## amorphous mixed oxide of indium, gallium and zinc in the atomic proportions 3:1:1, O atom (bonded to 2 Ga and 1 Zn; 2.60 Å from the defect) at an O vacancy (charge +2; the missing O was bonded to 2 In and 2 Zn; nearest metals Zn at 2.2 Å, In at 2.4 Å, In at 2.5 Å, Zn at 2.7 Å and Ga at 3.4 Å)
HSE06 on r2SCAN geometries results
remark: such values missed their lab check; a learned potential made the glass
¹⁷O quadrupole coupling constant (C_Q): 5.95 MHz

## a-InZnO (In:Zn = 1:1), O atom (bonded to 2 In and 1 Zn; to 3 In and 1 Zn without the defect; 3.63 Å from the defect) at an O vacancy holding one H (charge -1; as H on metal; the missing O was bonded to 2 In and 1 Zn; nearest metals In at 1.6 Å, In at 1.8 Å, Zn at 2.3 Å, In at 3.2 Å and In at 3.3 Å)
LAK on r2SCAN geometries results
remark: such values missed their lab check; a learned potential made the glass; the structure isn't a minimum in HSE06; it may ionize in a larger cell; metals trap two of the electrons, and in HSE06 such forms are almost never as stable as charge +1; the sign means little, as η is near 1
¹⁷O quadrupole coupling constant (C_Q): -3.12 MHz

## InGaZnO4 (amorphous, low density, 5.53 g/cm³), O atom (bonded to 1 In, 2 Ga and 1 Zn; 3.81 Å from the defect) at interstitial H (charge +1; as a hydroxyl; nearest metals Ga at 2.3 Å, Zn at 2.6 Å, Zn at 2.7 Å, Ga at 2.9 Å and In at 3.1 Å)
HSE06 on r2SCAN geometries results
remark: such values missed their lab check; a learned potential made the glass; the sign means little, as η is near 1
¹⁷O quadrupole coupling constant (C_Q): -2.53 MHz

## a-GaZnO (Ga:Zn = 1:5), O atom (bonded to 4 Zn; 3.21 Å from the defect) at an O vacancy (charge +2; the missing O was bonded to 4 Zn; nearest metals Zn at 2.4 Å, Zn at 2.5 Å, Zn at 2.5 Å, Zn at 2.7 Å and Zn at 3.6 Å)
DFT-r2SCAN results
remark: such values missed their lab check; a learned potential made the glass
¹⁷O quadrupole coupling constant (C_Q): -2.51 MHz
EFG asymmetry parameter η: 0.41

## amorphous In-Ga-Zn oxide (In:Ga:Zn = 2:2:1), O atom (bonded to 2 In and 1 Ga at 1.82 to 2.29 Å), defect-free, quenched sample 7
DFT-r2SCAN results
remark: such values missed their lab check; a learned potential made the glass
¹⁷O quadrupole coupling constant (C_Q): -3.92 MHz
EFG asymmetry parameter η: 0.60

## a-GaZnO (Ga:Zn = 1:1), O atom (bonded to 4 Zn; 3.02 Å from the defect) at interstitial H (charge +1; as a hydroxyl; nearest metals Zn at 2.4 Å, Zn at 2.4 Å, Zn at 2.5 Å, Ga at 2.6 Å and Ga at 2.7 Å)
DFT-r2SCAN results
remark: such values missed their lab check; a learned potential made the glass; includes a lasting rearrangement of the glass
¹⁷O quadrupole coupling constant (C_Q): -0.93 MHz
EFG asymmetry parameter η: 0.79

## amorphous mixed oxide of indium, gallium and zinc in the atomic proportions 1:1:4, O atom (bonded to 1 Ga and 2 Zn; 2.07 Å from the defect) at interstitial H (charge +1; as a hydroxyl; nearest metals Zn at 2.5 Å, Zn at 2.5 Å, In at 2.6 Å, Zn at 2.7 Å and In at 2.7 Å)
DFT-r2SCAN results
remark: such values missed their lab check; a learned potential made the glass; includes a lasting rearrangement of the glass
¹⁷O quadrupole coupling constant (C_Q): 3.85 MHz
EFG asymmetry parameter η: 0.64

## amorphous mixed oxide of indium, gallium and zinc in the atomic proportions 4:2:3, O atom (bonded to 1 In, 2 Ga and 1 Zn; 3.58 Å from the defect) at interstitial H (charge +1; as a hydroxyl; nearest metals Zn at 2.3 Å, Zn at 2.4 Å, Zn at 2.8 Å, In at 2.9 Å and Zn at 2.9 Å)
HSE06 on r2SCAN geometries results
remark: such values missed their lab check; a learned potential made the glass; the sign means little, as η is near 1
¹⁷O quadrupole coupling constant (C_Q): -2.37 MHz